Calculated properties

At the r²SCAN+SOC level, Cs2InBr5 in P4/mmm, #123 (in the unit cell of Cs2InCl5) shows an electron effective mass of 0.43 m₀. According to DFT-r2SCAN, NaAlSiSe4 in I-4, #82 (in the unit cell of AgAlSiSe4) has an electron effective mass of 0.66 m₀. According to OFR2, GeTiO3 in P4mm (at 16 GPa) (remark: doubtful) has an electron effective mass of 0.92 m₀. According to DFT-PBEsol, Si in C2/m (+3.6% biaxial strain in the (010) plane) (remark: doubtful) has an electron effective mass of 0.26 m₀. As measured, unstrained Si (phase not stated) has an electron mass of 0.19 m_e (lowest value of the anisotropic mass). According to DFT-PBEsol, Au2Se in Pn-3m, #224 has an electron effective mass of 0.32 m₀. At the HSE06+D3 level, C17H22B10 in P-1, #2 (P = 0.5 GPa) shows an electron effective mass of 4.50 m₀. According to rVV10, C4H10S in P1 has an electron effective mass of 1.02 m₀. According to optB88-vdW, C8H6Se2 in P21/c, #14 (remark: doubtful: the result may have an error that comes from the set-up or the analysis) has an electron effective mass of 6.57 m₀. At the DFT-r2SCAN level, Mg4SSe3 in Amm2 (+1.2% biaxial strain in the (001) plane) shows an electron effective mass of 0.24 m₀. At the r²SCAN+D4 level, C4O2Se4 in P21/c, #14 ((010) in-plane biaxial strain of +1.5%, no out-of-plane cell relaxation) shows an electron effective mass of 2.45 m₀. According to DFT-r2SCAN, LiNbS3 in R-3, #148 has an electron effective mass of 1.05 m₀. According to r²SCAN+D3(BJ), C2H10BN in P21/c, #14 has an electron effective mass of 1.53 m₀. At the HISS level, COSe in R3m, #160 shows an electron effective mass of 1.32 m₀. At the vdW-DF level, Na2ZnSiSe4 in I-4, #82 (P = 2 GPa) shows an electron effective mass of 0.23 m₀. At the r²SCAN+D3(BJ) level, barium indium oxide in Ima2, #46 shows an electron effective mass of 0.27 m₀. At the rVV10 level, carbon dioxide in P42/mnm, #136 (P = 1 GPa) shows an electron effective mass of 0.73 m₀.